Computed values

r2SCAN run on Nb2Hg2O7 pyrochlore finished: computed band gap = 1.0 eV; vs measured: band gap 1.8 eV
r2SCAN run on AlLiF4 in P2_1/c finished: magnetic moment = 0.0 μB per atom
r2SCAN run on Al3Li (001) surface in I4/mmm finished: surface energy = 0.9 J/m²
r2SCAN run on KSr2HfTi2ON5 in P4/nmm finished: density = 5.19 g/cm³, energy above competing phases = 7 meV/atom, cohesive energy = 5.72 eV/atom
r2SCAN run on Ti4LiS8 in F-43m finished: shear modulus = 29 GPa, Young's modulus = 74 GPa
r2SCAN, against HSE06's band edges run on ZnY3PO3F2 in P4/nmm, H interstitial (H_i) finished: defect's donor level, below the conduction-band bottom = 1.19 eV, defect's deepest level, from the nearer band edge = 1.03 eV, defect's acceptor level, above the valence-band top = 1.03 eV, formation energy of interstitial H⁺ at the valence-band top = 0.99 eV
r2SCAN run on Mn3Li2RbSbAs2 in P4/nmm finished: volume = 22 Å³ per atom
HSE06 run on Be2MgTe3 in Cc finished: computed least direct gap = 3.43 eV
r2SCAN+rVV10 run on BiNaTe2 in R-3m, H interstitial (H_i) finished: binding energy of one added H atom = -1.56 eV, volume that one added H atom takes up = 12.7 Å³, change of the cell's net moment with one H atom added = 0.93 μB
r2SCAN+rVV10 run on Hg10PbGe4Te20 in I-4 finished: bulk modulus = 32 GPa
r2SCAN run on TbFeB4 in Pbam (remark: 4f moments left out; the magnetic order is undecided) finished: magnetic moment = 0.2 μB per atom
r2SCAN run on Th2Ag3NaO6 in C2/m finished: shear modulus = 18 GPa, Young's modulus = 49 GPa
r2SCAN run on ScP5O14 in Pnma finished: volume = 12 Å³ per atom
r2SCAN run on Cu4MgSc3 in Im-3m finished: volume = 17 Å³ per atom
r2SCAN run on Zr3SiC2 (0001) surface in P6_3/mmc finished: surface energy = 2.2 J/m²
r2SCAN run on Ta6Ba4O13 in I4/mmm finished: shear modulus = 88 GPa, Young's modulus = 224 GPa